1. the reaction Al(CH3CH(CH2)CH3)2F* → Al(CH3CH(CH2)CH3)F* + CH3CH(CH2)CH3* on Al-terminated Ni2Al3(10-11): rev-vdW-DF2 (remark: this method puts whole depositions too far uphill) energy change of the surface reaction, each species adsorbed on its own -0.18 eV
2. amorphous In-Ga-Zn oxide (In:Ga:Zn = 4:1:1), In atom (bonded to 6 O; 2.64 Å from the defect) at interstitial H (charge +1; as a hydroxyl; nearest metals Zn at 2.5 Å, In at 2.6 Å, In at 2.6 Å, In at 3.3 Å and Zn at 3.4 Å): LAK on r²SCAN geometries (remark: such values missed their lab check, which had only other elements; a learned potential made the glass) nuclear quadrupole interaction constant C_Q(¹¹⁵In) -235 MHz
3. TS3 (WO₂(OH)-OWO₂OH + H₃PO₄, W–O cleavage path, WO₃ cluster model, aq.), 4 further explicit waters, etchant at 1 mol/L, a path on which the metal first binds the new group; at this point: H transfer: ωB97M-V/SMD//B3LYP-D4 bond order (Wiberg) of the W–O linkage to the departing fragment 0.23, net atomic charge of the tungsten centre from intrinsic atomic orbitals 2.06 e, q_IAO(leaving O) -0.83 e
4. diamond (C), N on a lattice site (N_C), charge -1: HSE06 (partly with r²SCAN force constants) + T-matrix (remark: not checked against measurements; from a small supercell, whose images affect the defect strongly) lowest phonon scattering resonance frequency (sharp or broad) from phase-shift analysis 15 THz
5. step Si₃H₈* → SiH₃SiHSiH₃* + H* on Cl-precovered CsCl-type RuSi(110) (Ru/Si termination, 7.2 Cl nm⁻²), 0.97 nm² cell: harmonic transition-state theory on RPBE//rev-vdW-DF2 (remark: the barrier may be too high, as the path starts above the reactants' lowest state; the surface itself rearranges; any barrier to entering the layer is left out) log₁₀ of the reaction probability per gas-surface collision at 300 °C, without blocking by the layer -13.4
6. hydrogenated amorphous silicon carbon nitride (SiCN:H) with 21 at.% H (model composition Si₄₆N₃₂C₂₆H₂₈), reaction Si-H + HCl → Si-Cl + H2 of one molecule with one Si-H bond, at one 1.49 Å bond picked for a low transition state, with the attacked Si bonded to 1 H and 3 C, and the leaving H to 1 Si: PBE0-D3(BJ) on r²SCAN+rVV10 geometries (remark: barely checked against measurements; the glass is a bond-switching model; this glass's gap and easiest reactions may be those of defects; probably about 0.2 eV too low, to judge by coupled cluster on molecules) transition-state energy relative to the gas-phase molecule and pristine glass 0.79 eV, reaction barrier measured from the molecule's most stable state beside the bond 1.10 eV
7. hexagonal Ti₅Si₃ (space group P6₃/mcm), F bound to the Si vacancy: RPBE on rescaled r²SCAN geometries (remark: not checked against measurements) log10 of the vacancy-to-host-atom ratio at which half of the fluorine is trapped at 100 °C -4.6, log10 of the vacancy-to-host-atom ratio at which half of the fluorine is trapped at 400 °C -3.0, log10 of the vacancy-to-host-atom ratio at which half of the fluorine is trapped at 800 °C -2.3
8. surface reaction CHCNH_ads → CCNH_ads + H_ads on single-crystal Pt(111): harmonic transition-state theory on RPBE//rev-vdW-DF2 log10 k_fwd (s⁻¹) at 200 °C 4.7, log10 k_fwd (s⁻¹) at 300 °C 6.2, log10 k_fwd (s⁻¹) at 400 °C 7.3, log₁₀(k_−1/s⁻¹), reverse step, per site with θ = 1 for each reacting adsorbate, T = 300 °C 6.4
9. gas-phase ion-pair formation e⁻ + Ru(CO)(tBu-dad) → Ru(tBu-dad)⁻ + CO⁺ + e⁻, tBu-dad: 1,4-di-tert-butyl-1,4-diazabutadiene: r²SCAN-D4//ωB97X-D3(BJ) (remark: not checked against measurements; a ground state's spin is unsure) reaction threshold energy from thermochemistry at 0 K 15.98 eV
10. Si on Hf's site near the interface of orthorhombic Hf0.5Zr0.5O2(100) on amorphous SiO2, 4.5 Å into the orthorhombic Hf0.5Zr0.5O2 from interface 1, at a site bonded to 7 O: r2SCAN (remark: one site in one model; a metastable level in HSE06; the same calculation in HSE06 missed its lab check) ε(0/-1) above the valence band of orthorhombic-phase Hf₀.₅Zr₀.₅O₂ 4.23 eV, ε(-1/-2) above the valence band of orthorhombic-phase Hf₀.₅Zr₀.₅O₂ 4.11 eV
11. V_O–2H complex near the HfO₂/Si(001) interface, 2.7 Å into the amorphous HfO2 from interface 1, the upper (001) face of Si against HfO2: HISS (remark: one site in one model; one charge is only metastable; the same calculation in HSE06 missed its lab check) ε(+2/+1) − E_VBM, Si 2.48 eV, ε(+1/0) − E_VBM, Si -0.15 eV
12. Si3Ge (P-4m2) with B on 1.04% of the Si sites (3.8×10²⁰ cm⁻³), ordered alloy, periodic array of neutral dopants, site beside 4 Si, at the undoped r2SCAN lattice, site symmetry -42m, no spin-orbit coupling: LAK on r²SCAN geometries (remark: the same calculation in HSE06 missed its lab check; another form is close in energy, and other methods may prefer it) optical hole mass with EF shifted rigidly in the undoped host bands to give the same hole count 0.340 m_0, unscreened plasmon energy of the undoped host at matched hole density in the rigid-band approximation (RBA) 1.24 eV
13. single gold adatom at a close-packed step of Ta(110): RPBE energy change for attachment to the step from the lower terrace, relative to the terrace site -0.137 eV
14. InP, Mg at the In position next to Si at the In position (Mg_In–Si_In), charge 0, atom: P with 1 Si at 2.27 Å, 1 Mg at 2.58 Å and 2 In at 2.60 Å, 2.3 Å from the defect: r2SCAN ground-state Bader charge of P -1.23 e, P Bader charge variation ΔQ with respect to the perfect lattice -0.41 e
15. zinc-blende ZnS(110) slab bearing two intact H₂S, one SH and one H for every three surface Zn atoms, loss peak (mostly the S-H stretch of hydrogen-bonded SH2 bonded to Zn) in the infrared difference spectrum (after less before, reacting groups only, field normal to the surface, 20 cm-1 line width) of the step S-H* + SiMe3(NMe2) → S-SiMe3* + HNMe2, 1.2 nm² cell: r²SCAN+rVV10 (remark: not checked against measurements; the product may have lower forms) per-cell reduction in infrared intensity IIR, from peak height as a single-line equivalent 37 km/mol
16. rutile SnO₂, F at the O position next to Ga at the Sn position (F_O–Ga_Sn), in its lowest form at each charge: HSEsol (remark: not checked against measurements) relaxation volume in charge state 0 -3.9 Å^3, strain derivative of the formation energy in charge state 0 under tensile biaxial strain in the (001) plane 52 meV/%, strain coefficient of the formation energy for uniaxial stress along [100], tension positive, charge state q = 0 10 meV/%
17. reaction cyclo[CH(SiI)CHCHCHCH]* → cyclo[CH(Si)CHCHCHCH]* + I* on Ni/Si-terminated NiSi(010) (axes b < a < c): optB88-vdW//rev-vdW-DF2 (remark: not checked against measurements) energy change of the surface reaction, each species adsorbed on its own -0.01 eV
18. the aqueous cleavage of the Al-O bond of Al(OH)2(H2O)-OSi(OH)3 (a cluster model of a silicate of Al) by H2O2 (keeping its O-O bond), 3 further explicit waters, etchant at 1 mol/L, a path on which the metal first binds the new group: LC-ωPBE-D3(BJ)/SMD//B3LYP-D4 (remark: this method missed its lab check; the change with temperature is unreliable; the metal has fewer neighbors than in many solids, so may react far more easily than its film; the metal may hold too few waters; ωB97M-V's barriers on metals are below measured ones; forms with a further bridge, which can be much lower, were left out) log10 of the pseudo-first-order Eyring rate constant per bond in s⁻¹ at 80 °C and 1 mol/L etchant 4.5
19. clean Co(0001), Cl atom (in Cl4W; bonded to W, and to 2 Co of the surface; Cl-W 2.40 Å, Cl-surface Co 2.53 to 2.61 Å) of reacted WCl6 (split into Cl4W (on Co) and 2 × Cl (on Co)), coverage 1.19 per nm²: r²SCAN on r²SCAN+rVV10 geometries (remark: other products may be lower) ground-state Bader charge of Cl -0.56 e, Q_Bader of Cl (final state, incl. core-hole charge) -0.04 e, Bader electrons gained by the adsorbate upon core-hole creation (overestimates the charge transfer) 0.77
20. clean Rh(111), ordered monolayer of the alkyne C10H18 (R-C≡CH → RCC* + ½ H2, R = octyl), 4.6 molecules per nm², 2 per cell: rev-vdW-DF2 tail gauche bond count 0 per cell, average number of bonds anchoring the adsorbate to the surface 5.5 per molecule, average C–Rh bond length (molecule–surface) 2.12 Å
21. clean α-Al₂O₃(0001) surface, N atom (bonded to H, and to O and Al of the surface; donating an H bond to O) of intact adsorbed NH, coverage 0.73 per nm²: PBEsol ΔSCF on r²SCAN+rVV10 geometries (remark: not checked against measurements; less sure, as electrons probably drifted into a level that the hole pulls down) N 1s XPS peak shift in binding energy, referenced to N with 3 bonded H neighbours in NH₃ vapour -1.84 eV
22. WCl5 adsorbed on Si(110), with one H on each top Si atom, coverage 0.80 per nm², intact: rev-vdW-DF2//r²SCAN+rVV10 (remark: not checked against measurements) adsorption energy (negative if bound) -0.42 eV
23. perovskite BaZrO₃ with 1 Bi and 1 K co-substituted on the Ba site in 8 formula units, lowest arrangement found, stress-free, space group Pm: r²SCAN+rVV10 (remark: not checked against measurements) O character of the VBM 0.99, Zr-projected weight of the conduction band edge 0.85, O-projected weight of the conduction band edge 0.08, Ba-projected weight of the conduction band edge 0.05
24. bixbyite In₂O₃ (space group Ia3̄), Hf at the In position next to Zn at the In position (Hf_In–Zn_In), in its lowest form at each charge: r2SCAN (remark: not checked against measurements) minimum principal component of the elastic dipole tensor for q = 0 (positive = expansive) -7.2 eV, median of the three elastic dipole tensor eigenvalues for the defect with charge 0 (positive when the crystal tends to expand) -5.8 eV, maximum eigenvalue of the elastic dipole tensor Pij for q = 0 (positive = expansive) -5.6 eV